Q: What does DFT-PBEsol give for trigonal BaMg₂S₃ (P3̄m1)?
A: The second-order elastic constant C13 is 41.21 GPa, the second-order elastic constant C33 is 121.2 GPa, the second-order elastic constant C44 is 40.58 GPa, the isotropic Poisson ratio (VRH) is 0.271, the speed of sound (longitudinal, polycrystalline) is 5.467 km/s and the transverse elastic wave velocity in the polycrystal is 3.062 km/s.

Task: estimate the DFT-PBEsol result for hexagonal Co₆ZnGaSn₄ (P6/mmm).
Answer: second-order elastic constant C13 79.09 GPa, second-order elastic constant C33 287.5 GPa, second-order elastic constant C44 74.25 GPa, maximum local spin moment 0.751 Bohr magnetons, isotropic Poisson ratio (VRH) 0.338 and speed of sound (longitudinal, polycrystalline) 4.987 km/s

Q: What does DFT-PBEsol give for Au2SnSb (R3m)?
A: The second-order elastic constant C13 is 82.18 GPa, the second-order elastic constant C33 is 112.1 GPa, the second-order elastic constant C44 is 24.05 GPa, the unscreened plasma energy averaged over polarisation directions is 7.247 eV, the intraband plasma energy for polarisation parallel to the basal plane is 6.934 eV and the ωp ∥ c is 7.837 eV.

Task: estimate the DFT-PBEsol result for tetragonal NaBeAs (P4/nmm).
Answer: second-order elastic constant C13 22.96 GPa, second-order elastic constant C33 70.58 GPa, second-order elastic constant C44 30.66 GPa, isotropic Poisson ratio (VRH) 0.225, speed of sound (longitudinal, polycrystalline) 5.136 km/s and transverse elastic wave velocity in the polycrystal 3.058 km/s

Q: What does DFT-PBEsol give for tetragonal TaRu₂Ag (I4̄m2)?
A: The second-order elastic constant C13 is 191.0 GPa, the second-order elastic constant C33 is 374.9 GPa, the second-order elastic constant C44 is 138.3 GPa, the unscreened plasma energy averaged over polarisation directions is 3.870 eV, the intraband plasma energy for polarisation parallel to the basal plane is 4.051 eV and the ωp ∥ c is 3.479 eV.

Task: estimate the DFT-PBEsol result for tetragonal La₃Au (P4/mmm).
Answer: second-order elastic constant C13 29.92 GPa, second-order elastic constant C33 40.55 GPa, second-order elastic constant C44 28.73 GPa, unscreened plasma energy averaged over polarisation directions 4.534 eV, intraband plasma energy for polarisation parallel to the basal plane 4.819 eV and ωp ∥ c 3.901 eV

Task: estimate the DFT-PBEsol result for rhombohedral AuGaS₂ (R3̄m).
Answer: second-order elastic constant C13 55.09 GPa, second-order elastic constant C33 328.4 GPa, second-order elastic constant C44 8.51 GPa and isotropic Poisson ratio (VRH) 0.370

Task: estimate the DFT-HSE06 result for tetragonal HfNbZnIn (P4mm).
Answer: second-order elastic constant C13 81.23 GPa, second-order elastic constant C33 189.9 GPa, second-order elastic constant C44 93.27 GPa, isotropic Poisson ratio (VRH) 0.287, speed of sound (longitudinal, polycrystalline) 4.542 km/s and transverse elastic wave velocity in the polycrystal 2.483 km/s

Task: estimate the DFT-PBEsol result for tetragonal YScRuAg (P4mm).
Answer: second-order elastic constant C13 76.11 GPa, second-order elastic constant C33 131.6 GPa, second-order elastic constant C44 41.80 GPa, unscreened plasma energy averaged over polarisation directions 4.735 eV, intraband plasma energy for polarisation parallel to the basal plane 4.138 eV and ωp ∥ c 5.745 eV

Q: What does DFT-PBEsol give for Ba2ScAgO4 (P4/mmm)?
A: The second-order elastic constant C13 is 45.09 GPa, the second-order elastic constant C33 is 202.4 GPa, the second-order elastic constant C44 is 14.15 GPa and the isotropic Poisson ratio (VRH) is 0.331.

Task: estimate the DFT-PBEsol result for trigonal NiPtAs₂ (P3̄m1).
Answer: second-order elastic constant C13 120.8 GPa, second-order elastic constant C33 273.2 GPa, second-order elastic constant C44 35.32 GPa, isotropic Poisson ratio (VRH) 0.387, speed of sound (longitudinal, polycrystalline) 4.391 km/s and transverse elastic wave velocity in the polycrystal 1.887 km/s

Task: estimate the DFT-PBEsol result for tetragonal NaAlS₂ (I4̄2d).
Answer: second-order elastic constant C13 32.20 GPa, second-order elastic constant C33 29.94 GPa, second-order elastic constant C44 22.25 GPa, isotropic Poisson ratio (VRH) 0.352, speed of sound (longitudinal, polycrystalline) 4.929 km/s and transverse elastic wave velocity in the polycrystal 2.355 km/s

Task: estimate the DFT-PBEsol result for tetragonal Fr₂GeCl₄ (I4/mmm).
Answer: second-order elastic constant C13 10.03 GPa, second-order elastic constant C33 37.22 GPa, second-order elastic constant C44 4.19 GPa, isotropic Poisson ratio (VRH) 0.317, speed of sound (longitudinal, polycrystalline) 2.628 km/s and transverse elastic wave velocity in the polycrystal 1.360 km/s

Task: estimate the DFT-r2SCAN result for Fe2RuGa3 (P4/mmm) (remark: doubtful: it relaxed to a cell whose proportions differ from the given one's by over 8%).
Answer: second-order elastic constant C13 108.3 GPa, second-order elastic constant C33 306.7 GPa, second-order elastic constant C44 13.08 GPa, maximum local spin moment 2.331 Bohr magnetons, isotropic Poisson ratio (VRH) 0.397 and speed of sound (longitudinal, polycrystalline) 4.753 km/s

Q: What does DFT-PBEsol give for trigonal MgBeZn₂S₄ (P3m1)?
A: The second-order elastic constant C13 is 45.44 GPa, the second-order elastic constant C33 is 154.6 GPa, the second-order elastic constant C44 is 23.19 GPa, the isotropic Poisson ratio (VRH) is 0.323, the speed of sound (longitudinal, polycrystalline) is 5.952 km/s and the transverse elastic wave velocity in the polycrystal is 3.046 km/s.

Task: estimate the DFT-PBEsol result for tetragonal CsKS (P4/nmm).
Answer: second-order elastic constant C13 14.67 GPa, second-order elastic constant C33 32.72 GPa, second-order elastic constant C44 6.21 GPa, isotropic Poisson ratio (VRH) 0.314, speed of sound (longitudinal, polycrystalline) 2.953 km/s and transverse elastic wave velocity in the polycrystal 1.536 km/s

Task: estimate the DFT-PBEsol result for trigonal MgCd₂Zn₃S₆ (P3m1).
Answer: second-order elastic constant C13 44.92 GPa, second-order elastic constant C33 122.0 GPa, second-order elastic constant C44 18.92 GPa, isotropic Poisson ratio (VRH) 0.344, speed of sound (longitudinal, polycrystalline) 4.898 km/s and transverse elastic wave velocity in the polycrystal 2.387 km/s

Task: estimate the DFT-PBEsol result for rhombohedral BaCaS₂O₈ (R3̄).
Answer: second-order elastic constant C13 37.15 GPa, second-order elastic constant C33 61.53 GPa, second-order elastic constant C44 37.72 GPa, isotropic Poisson ratio (VRH) 0.278, speed of sound (longitudinal, polycrystalline) 4.801 km/s and transverse elastic wave velocity in the polycrystal 2.663 km/s

Task: estimate the DFT-PBEsol result for SrAgTeCl (P4/nmm).
Answer: second-order elastic constant C13 29.82 GPa, second-order elastic constant C33 49.71 GPa, second-order elastic constant C44 5.09 GPa, isotropic Poisson ratio (VRH) 0.377 and speed of sound (longitudinal, polycrystalline) 3.085 km/s

Q: What does DFT-PBEsol give for hexagonal FrAlTe₂ (P6₃/mmc)?
A: The second-order elastic constant C13 is 18.70 GPa, the second-order elastic constant C33 is 70.36 GPa, the second-order elastic constant C44 is 16.40 GPa, the isotropic Poisson ratio (VRH) is 0.282, the speed of sound (longitudinal, polycrystalline) is 2.997 km/s and the transverse elastic wave velocity in the polycrystal is 1.650 km/s.

Task: estimate the DFT-HSE06 result for trigonal GaB₂As₂Sb (P3m1).
Answer: second-order elastic constant C13 37.79 GPa, second-order elastic constant C33 246.3 GPa, second-order elastic constant C44 66.30 GPa, isotropic Poisson ratio (VRH) 0.193, empirical Vickers hardness estimate 11.57 GPa and speed of sound (longitudinal, polycrystalline) 6.009 km/s

Q: What does DFT-HSE06 give for tetragonal W₂IrRh (P4/mmm)?
A: The second-order elastic constant C13 is 221.6 GPa, the second-order elastic constant C33 is 615.0 GPa, the second-order elastic constant C44 is 237.6 GPa, the isotropic Poisson ratio (VRH) is 0.259, the speed of sound (longitudinal, polycrystalline) is 5.746 km/s and the transverse elastic wave velocity in the polycrystal is 3.276 km/s.

Task: estimate the DFT-PBEsol result for LaPd2Al (R-3m).
Answer: second-order elastic constant C13 68.41 GPa, second-order elastic constant C33 114.2 GPa, second-order elastic constant C44 26.25 GPa, isotropic Poisson ratio (VRH) 0.344, speed of sound (longitudinal, polycrystalline) 4.189 km/s and transverse elastic wave velocity in the polycrystal 2.045 km/s

Task: estimate the BLYP+D4+SOC result for FrCu3S2 (P-3m1).
Answer: second-order elastic constant C13 16.15 GPa, second-order elastic constant C33 20.23 GPa, second-order elastic constant C44 17.83 GPa, isotropic Poisson ratio (VRH) 0.302, speed of sound (longitudinal, polycrystalline) 2.555 km/s and transverse elastic wave velocity in the polycrystal 1.361 km/s